First-principles data

Calculations on a surface Zn atom (bonded to 4 O; 1.3 Å below the adsorbate-free surface's top heavy atom) beside intact adsorbed H2S on ZnO(0001) (wurtzite, hydroxylated, 5.6 bridging OH/nm²) (adsorbed at a surface density of 0.92 × 10¹⁴ per cm²) with r²SCAN ΔSCF on r²SCAN+rVV10 geometries (remark: its lab check passed, but had no case like this; the slab has an unscreened polarization field; at best metastable, as a reacted form is lower; a bond of the surface opens) yield a screening component of the substrate-referenced zinc 2p3/2 binding-energy shift of 0.21 eV.